Simulation summary

[r²SCAN+U and HSE06] monoclinic NbV₃O₈ (No. 8): elastic stiffness C46 = -8.4 GPa
[DFT-r2SCAN] monoclinic Ti₃O₃N₂ (No. 8): elastic stiffness C46 = 0.7 GPa
[r²SCAN+rVV10 and r²SCAN] orthorhombic Sr₂ZnP₂ (No. 36): elastic stiffness C11 = 119 GPa, elastic stiffness C12 = 36.0 GPa, elastic stiffness C13 = 31.5 GPa, elastic stiffness C22 = 67.6 GPa, elastic stiffness C23 = 42.3 GPa, elastic stiffness C33 = 74.0 GPa
[r²SCAN+U and HSE06] tetragonal YFe(AsO₄)₂ (No. 119): elastic stiffness C11 = 234 GPa, elastic stiffness C12 = 52.0 GPa, elastic stiffness C13 = 111 GPa, elastic stiffness C33 = 339 GPa, elastic stiffness C44 = 65.2 GPa, elastic stiffness C66 = 27.8 GPa
[DFT-r2SCAN] tetragonal MgBeSn₂P₄ (No. 82): elastic stiffness C16 = -0.8 GPa
[DFT-r2SCAN] ZnSiAsP (I212121): elastic stiffness C44 = 70.6 GPa, elastic stiffness C55 = 69.4 GPa, elastic stiffness C66 = 67.7 GPa
[DFT-r2SCAN] FeTiTe (F-43m): elastic stiffness C11 = 302 GPa, elastic stiffness C12 = 85.6 GPa, elastic stiffness C44 = 69.6 GPa
[DFT-r2SCAN] hexagonal Ho₃CuGeS₇ (No. 173): elastic stiffness C11 = 134 GPa, elastic stiffness C12 = 43.2 GPa, elastic stiffness C13 = 56.0 GPa, elastic stiffness C33 = 64.9 GPa, elastic stiffness C44 = 41.1 GPa
[r²SCAN+rVV10 and r²SCAN] low-temperature Tl₃PbBr₅: elastic stiffness C11 = 34.5 GPa, elastic stiffness C12 = 20.1 GPa, elastic stiffness C13 = 18.3 GPa, elastic stiffness C22 = 35.0 GPa, elastic stiffness C23 = 19.1 GPa, elastic stiffness C33 = 35.7 GPa
[DFT-r2SCAN] epsilon-VO(PO₄) (No. 9): elastic stiffness C44 = 24.3 GPa, elastic stiffness C55 = 62.5 GPa, elastic stiffness C66 = 68.5 GPa, elastic stiffness C15 = -57.6 GPa, elastic stiffness C25 = -4.0 GPa, elastic stiffness C35 = -38.1 GPa
[r²SCAN+rVV10 and r²SCAN] orthorhombic K₃MoO(SH)S₃ (No. 31): elastic stiffness C11 = 39.5 GPa, elastic stiffness C12 = 12.6 GPa, elastic stiffness C13 = 13.5 GPa, elastic stiffness C22 = 40.1 GPa, elastic stiffness C23 = 12.5 GPa, elastic stiffness C33 = 37.1 GPa
[DFT-r2SCAN] orthorhombic Bi₂SiO₅ (No. 36): elastic stiffness C44 = 48.2 GPa, elastic stiffness C55 = 44.2 GPa, elastic stiffness C66 = 62.3 GPa
[r²SCAN and HSE06] monoclinic Co(IO₃)₂ (No. 4): elastic stiffness C11 = 100 GPa, elastic stiffness C12 = 24.9 GPa, elastic stiffness C13 = 39.5 GPa, elastic stiffness C22 = 28.4 GPa, elastic stiffness C23 = 33.1 GPa, elastic stiffness C33 = 100 GPa
[DFT-r2SCAN] tetragonal CuZn₂AlS₄ (No. 121): elastic stiffness C11 = 112 GPa, elastic stiffness C12 = 66.8 GPa, elastic stiffness C13 = 68.9 GPa, elastic stiffness C33 = 115 GPa, elastic stiffness C44 = 51.2 GPa, elastic stiffness C66 = 51.1 GPa
[DFT-r2SCAN] orthorhombic InP₄N₇ (No. 31): elastic stiffness C11 = 252 GPa, elastic stiffness C12 = 63.9 GPa, elastic stiffness C13 = 46.8 GPa, elastic stiffness C22 = 245 GPa, elastic stiffness C23 = 33.0 GPa, elastic stiffness C33 = 282 GPa
[r²SCAN+rVV10 and r²SCAN] monoclinic C₁₂H₂₄Br₂CaN₆O₇ (No. 5): elastic stiffness C44 = 6.3 GPa, elastic stiffness C55 = 7.3 GPa, elastic stiffness C66 = 8.4 GPa, elastic stiffness C15 = -5.7 GPa, elastic stiffness C25 = -1.0 GPa, elastic stiffness C35 = -3.3 GPa